Simulation summary

| Formula | System | Functional | Shortest O-Co bond length between adsorbate and surface [Å] | Maximum change in C–O bond length upon adsorption [Å] | Maximum change in O–H bond length upon adsorption [Å] | Maximum change in C–H bond length upon adsorption [Å] |
|---|---|---|---|---|---|---|
| methyl alcohol adsorbed on an uncovered cobalt (0001) surface | molecular adsorption, coverage 1.19 nm⁻² | r2SCAN+rVV10 | 2.13 | 0.020 | 0.007 | -0.004 |